First-principles data

PBEsol run on IrCo2NiAl4 [P4/mmm, No. 123], Fe on the Ni site, site fraction 1/4 finished: electronic density of states near the Fermi level (within about 0.4 eV) = 0.414 states/eV per atom, spin polarization near the Fermi level = 8.50 %, largest atomic spin magnetic moment = 0.609 Bohr magnetons
PBEsol run on CdMgZn2S4 [P3m1], neutral Mg vacancy, 32-atom cell, from the pure elements finished: defect formation energy = 5.59 eV
rev-vdW-DF2 run on TaMoTe4 [P-6m2, No. 187], neutral O interstitial, 24 atoms per supercell, pure elements as reference finished: defect formation energy = -2.53 eV
r²SCAN run on ordered Sn0.25Si0.75C [R3m, No. 160], In on the Sn site, site fraction 1/4 finished: computed largest gap near E_F = 0.683 eV, computed energy gap between occupied and unoccupied states = 0.000 eV
PBE+D3(BJ) run on ordered Sb2Se0.5S0.5Te2 [Pm, No. 6], freestanding sheet, N = 2 layers (remark: doubtful) finished: valence band maximum below the vacuum level = 4.77 eV
PET-MAD-S 1.6 (machine-learned potential) run on ZrMo2S6 [Cm, No. 8] (remark: doubtful: it includes the strain energy of another functional's geometry) finished: ΔE_f = -1.13 eV/atom
PET-MAD-S 1.6 (machine-learned potential) run on δ-MoN [P63mc], neutral N interstitial, 32-atom cell, Mo-rich finished: defect formation energy = 7.90 eV
revPBE run on Li2AgAl3O6 [C2/m, No. 12], neutral antisite Li on the Al sublattice (site 1 of 2), 36-atom supercell finished: largest atomic spin magnetic moment = 0.273 Bohr magnetons
MACE-MPA-0 (machine-learned potential) run on CuPt-ordered In0.5Ga0.5As, neutral antisite Ga on the In sublattice, 28 atoms per supercell, pure elements as reference finished: defect formation energy = -0.26 eV
PBE+D3 run on H4NBr phase IV, (110)-oriented surface, 8.4 Å thick finished: specific surface energy = 0.31 J/m^2
PBEsol0 run on Al7Te10 [R32], Si substituting for Al (site 3 of 3), 1 in 14 finished: computed energy gap between occupied and unoccupied states = 1.277 eV, M_tot per cell = 1 Bohr magnetons, largest atomic spin magnetic moment = 0.147 Bohr magnetons
r²SCAN run on yttrium monoaluminate (YAlO3) [R-3c, No. 167], (11-20)-oriented surface, 10.6 Å thick finished: specific surface energy = 1.52 J/m^2
PBE run on B2S2Te, neutral S vacancy in a sheet, 35 atoms per supercell, pure elements as reference finished: defect formation energy = 3.72 eV
LDA run on antimony tritelluride (Sb2Te3) [R-3m, No. 166], neutral antisite Sb on the Te sublattice (6-fold site), Te-rich case, periodic cell with 35 atoms (remark: doubtful: it includes the strain energy of another functional's geometry) finished: defect formation energy = 0.91 eV
PBE run on In2AlP2As [P3m1, No. 156], S on the P site (next to 1 Al and 3 In), site fraction 1/8 finished: length of lattice vector a = 4.173 Å, unit-cell parameter c = 10.20 Å, doped-site bond distance d_avg, averaged over the 4 nearest neighbours = 2.601 Å
PBEsol run on HfO2 [Pca21], (010) surface, 5.0 Å film finished: valence band maximum below the vacuum level = 7.23 eV